Calculated properties

When Br substituting for Cl (1-fold site) in zirconium tetrachloride in P$\bar{1}$, #2 (1/24 substitution) is calculated with PBE0, the calculated width of the largest electronic gap close to E$_{F}$ is 5.217 eV and the calculated gap between the highest occupied and lowest unoccupied levels is 5.217 eV.

We ran MACE-MPA-0+D3(BJ) (machine-learned potential) on Si substituting for Ga in GaIn$_{3}$TeSe$_{3}$ in P3m1, #156 (1/4 substitution) and found that its substitution energy is 0.89 eV.